When Al1 Mn3 V4 (space group Im-3m) is calculated with r2SCAN, the magnetic moment is 0.11 μB per atom.